[r²SCAN with HSE06 band edges] antiferroelectric lead(II) zirconate, Co_Pb defect, on the 4g site with 4 O neighbours at a mean 2.50 Å (remark: this method missed its lab check on levels): zero-phonon line for electron capture in charge state +1 = 2.26 eV, Franck–Condon shift for electron capture at charge +1 = 0.89 eV, mean phonon energy ħω for electron capture at q = +1 = 59 meV, lower-bound estimate of the Huang–Rhys parameter S for electron trapping in charge state +1 = 15.1, classical barrier for electron capture by multiphonon emission at a center of charge +1 = 0.53 eV, luminescence band width at 300 K for capture of an electron by the defect with charge +1 = 0.60 eV
[PBE0-D3(BJ)//ωB97X-D3(BJ)] gas-phase ligand exchange NbH3Cp2 + AlCl3 → NbH3CpCl + AlCpCl2 (remark: not checked against measurements): enthalpy change at 298 K from the separated reactants to the singlet activated complex of step 2 of 2 = 44.8 kJ/mol
[rev-vdW-DF2] the reaction H2O2* → OOH* + H* on Rh(111) precovered with 11.9 O per nm², 1.01 nm² cell (remark: this method missed its lab check on clean surfaces' barriers; the layer rearranges into a higher form than its reference, and a lower one may exist; an adsorbed state may be short-lived): E_a,rev (from separately adsorbed products) = 0.08 eV
[RPBE] nitrogen-containing Σ = 7 (321)[-111] symmetrical tilt boundary in face-centred cubic Cu, 1.05 solute atoms per nm² (remark: the same calculation in r2SCAN missed its lab check): E_seg at the most stable site (reference: most stable site in bulk Cu, negative = bound) = -0.46 eV
[ωB97M-V/C-PCM//B3LYP-D4] SiH(OH)2-SiH3 + HF2⁻ + NH4⁺ (aqueous Si–Si cleavage, Si cluster model), 3 further explicit waters, etchant at 1 mol/L, its parts already together, associative path (remark: this method missed its lab check): activation free energy at 25 °C (largest rise from the reactants or any earlier minimum) = 56.9 kJ/mol, log₁₀(k_TST/s⁻¹) per bond (25 °C, [preassociated etchant] = 1 M) = 2.8
[DFT (r2SCAN)] As substituting for Si at the coincidence interface of Si-terminated CoSi2(111) with N-terminated wurtzite AlN(000-1), one solute atom per 1.10 nm², matched at 9:13 surface cells, rotated by 13.9°, AlN strained by 0.7% and 0.7% (remark: not checked against measurements; an idealized interface, with no sites tried inside the AlN): impurity segregation energy at the most favourable site with respect to a substitutional lattice site in bulk CoSi2 (negative = exothermic) = -0.51 eV
[r²SCAN+rVV10] wurtzite SrO with 1 Be for Sr in 16 formula units, stress-free, space group P1 (remark: not checked against measurements; the wurtzite cell's phonons weren't tested): average Sr bond length = 2.476 Å, ECoN(Sr) = 4.7, average Be bond length = 1.614 Å, ECoN(Be) = 3
[CCSD(T)//ωB97X-D3(BJ)] protonolysis reaction Ti(CH3)Cl3(g) + HI(g) → Ti(CH3)Cl2I(g) + HCl(g) (remark: the same calculation in ωB97M-V missed its lab check on transition metals' reaction enthalpies): enthalpy change of the reaction at 298 K = 7.8 kJ/mol
[DFT (r2SCAN)] amorphous In-Ga-Zn oxide (In:Ga:Zn = 2:1:3), In atom (with a share of the trapped electrons; neighbours O at 2.17, 2.25, 2.26 and 2.42 Å; nearest metal Zn at 2.65 Å; 3.68 Å from the defect) at an O vacancy holding one H (charge -1; as H on metal; the missing O was bonded to 3 In and 1 Zn; nearest metals In at 2.0 Å, In at 2.1 Å, Zn at 2.4 Å, Zn at 3.2 Å and Zn at 3.2 Å) (remark: such values missed their lab check, which had only other elements; a learned potential made the glass; it may ionize in a larger cell; metals trap two of the electrons, and in HSE06 such forms are almost never as stable as charge +1; includes a lasting rearrangement of the glass): quadrupole coupling constant C_Q of ¹¹⁵In = -273 MHz, quadrupolar asymmetry parameter η_Q = 0.67
[BEEF-vdW on rev-vdW-DF2 geometries] bare AlN(10-10), ordered monolayer of the alcohol C10H5F17O (R-OH → RO* + H*, R = 1H,1H,2H,2H-perfluorodecyl, H* on a surface anion), 2.59 molecules per nm², 2 per cell (remark: this kind of calculation missed its lab check; such changes were mostly too negative): coating-induced vacuum level shift without band bending = -0.56 eV
[HSE06 on r²SCAN geometries] amorphous Ga2O3, O atom (bonded to 3 Ga; 3.20 Å from the defect) at an O vacancy holding two H (charge +2; as one H on metal and a hydroxyl; the missing O was bonded to 3 Ga; nearest metals Ga at 1.8 Å, Ga at 1.8 Å, Ga at 2.3 Å, Ga at 2.9 Å and Ga at 3.3 Å) (remark: such values missed their lab check; a learned potential made the glass): NQCC C_Q for ¹⁷O = 4.53 MHz
[rev-vdW-DF2//r²SCAN+rVV10] (110) ZnF2 surface, reaction Zn(PEt3)* + 2 F* → Zn vacancy + ZnF2(PEt3)(g) at a top Zn atom (originally bonded to 5 F), 1.65 nm² cell (remark: not checked against measurements): desorption energy (E_des) of the etch product = 3.96 eV
[RPBE//rev-vdW-DF2] splitting of surface-bound MoCl4 into adsorbed MoCl3 and one chlorine adatom on the silicon-terminated (110) face of Mo3Si precovered with 5.9 iodine atoms per square nanometer, 1.35 nm² cell (remark: it binds differently on the clean surface): change in apparent activation energy relative to the clean surface, both measured from the gas phase = 3.16 eV
[PBEsol on r²SCAN+rVV10 geometries] ferroelectric o-phase (Pca21) Hf0.5Zr0.5O2 (001) layer between two grounded Ta-terminated TaN (111) contacts, 8 cation planes thick, ordered alloy, rock-salt TaN strained to fit the film, abrupt single-domain model, polarization counted from cubic fluorite, with 1/2 O removed and 1/2 F added for each outermost cation at its top interface, polarized toward the top interface (remark: not checked against measurements; an electrode reconstructed): electric field in the film perpendicular to the interfaces (positive in the polarisation direction) = 3.6 MV/cm
[DFT (r2SCAN)] niobium(III) nitride (NbN) [P-6m2, No. 187], migration of the F interstitial, at the highest saddle for diffusion along [001], F next to 3 N and 6 Nb: lower vibrational energy ħω of F perpendicular to the migration path (host atoms fixed) = 77 meV, higher F vibrational frequency ħω normal to the jump path in a rigid host lattice = 77 meV
[DD-RSH-CAM] ordered Mg0.125Zn0.875Se [F-43m, No. 216], Pb_Mg defect, an ordered alloy (remark: spin-orbit coupling matters here, and is left out): (2+/+) double donor level above the valence band = 1.01 eV, (2+/+) double donor level below the conduction band = 2.19 eV, (+/0) donor level above the valence band = 1.53 eV, (+/0) donor level below the conduction band = 1.67 eV
[transition-state theory on HSE06-D3(BJ)//r²SCAN+rVV10] H-covered Si0.5Ge0.5(100) surface (2×1, 1 H on each dimer atom), etch step (*Ge)(*Si)(*SiH)Ge(OH) + H2O(g) + H2O(g) → (*Si)(*SiH)Ge(OH)2 + *GeH + H2O(g) (H2O breaking the Ge-Ge back bond, with a second H2O as the proton's relay), at the Ge that starts bonded to O at 1.81, Si at 2.40, Si at 2.47 and Ge at 2.45 Å, whose 2.45 Å bond breaks, 1.22 nm² cell (remark: r2SCAN+rVV10 missed its lab check on barriers; one random arrangement of the alloy): log10 of the forward rate constant (s⁻¹) at 25 °C, starting from the adsorbed reactant = -23.2, log10 of the forward rate constant (s⁻¹) at 250 °C, starting from the adsorbed reactant = -8.5, log10 of the forward rate constant (s⁻¹) at 600 °C, starting from the adsorbed reactant = -0.7
[RPBE//r²SCAN+rVV10] monolayer MoS2 with top-side S vacancies at one per 16 top S sites, etch step CH3F(g) → CH3 (near the surface, with no covalent bond to it) + F (on 2 Mo) (CH3F breaking its C-F bond), 1.40 nm² cell (remark: not checked against measurements): reactant adsorption energy (negative if bound) = 0.13 eV, E(product) − E(separated reactants) = 1.16 eV
[r²SCAN+rVV10] α-AlF3(01-12) plus one AlF3 unit, ligand transfer F* + SOCl2 → Cl* + SOFCl, which hands Cl to the added Al atom (originally bonded to 5 F), 1.92 nm² cell (remark: not checked against measurements): adsorption energy before reaction (negative if bound) = -1.51 eV, reaction energy from the separated reactants to the separated products = 0.52 eV, reaction energy to the adsorbed products, referenced to the separated reactants, excluding desorption = -0.95 eV, reaction energy of the product desorption step = 1.47 eV, E_rxn for the most stable form of the surface found, isolated reactants to isolated products = 0.26 eV
[HSE06 on r²SCAN geometries] an extra Mo atom in amorphous Ta3N5, charge 0, mean over cells (remark: not checked against measurements; a learned potential made the glass; charge or spin leaves the guest in some cells; a saddle is unconfirmed): barrier to diffuse 10 Å from its lowest-energy site = 3.66 eV
[HSE06 on r²SCAN geometries] amorphous Ga-Zn oxide (Ga:Zn = 5:1), O atom (bonded to 3 Ga; 3.75 Å from the defect) at an O vacancy (charge +2; the missing O was bonded to 4 Ga; nearest metals Ga at 2.0 Å, Ga at 2.1 Å, Ga at 2.3 Å, Ga at 2.4 Å and Ga at 3.6 Å) (remark: such values missed their lab check; a learned potential made the glass): NQCC C_Q for ¹⁷O = 5.35 MHz
[rev-vdW-DF2] Mo((CH3)3CN)2(N(CH3)2)2* → Mo((CH3)3CN)2(N(CH3)2)* + N(CH3)2* on Mo(110) with 4.6 CO/nm² preadsorbed, 1.75 nm² cell: r(Mo···N) of the scissile bond in the transition structure = 2.70 Å, ν‡ (magnitude of the imaginary frequency, fixed slab) = 221 1/cm, Q_ads^TS (Bader, net) = -1.30 e, zero-point vibrational energy correction to the forward reaction barrier = -0.03 eV
[HSE06 on r²SCAN geometries] amorphous In-Ga oxide (In:Ga = 1:2), In atom (bonded to 5 O; 3.51 Å from the defect) at an O vacancy holding one H (charge -1; as H on metal; the missing O was bonded to 2 In and 1 Ga; nearest metals In at 1.9 Å, In at 1.9 Å, Ga at 1.9 Å, In at 3.3 Å and Ga at 3.5 Å) (remark: such values missed their lab check, which had only other elements; a learned potential made the glass; metals trap two of the electrons, and in HSE06 such forms are almost never as stable as charge +1): quadrupole coupling constant C_Q of ¹¹⁵In = -67 MHz
[RPBE//rev-vdW-DF2] vtms adsorbed on Al/Cu-terminated η2-CuAl(001) (axes b < c < a), vtms: vinyltrimethylsilane, SiC5H12 (remark: the same calculation in rev-vdW-DF2 missed its lab check): adsorption energy E_ads (negative = bound) = -0.66 eV, ΔE_f (vs. CH4(g), SiH4(g), H2(g)) = 3.02 eV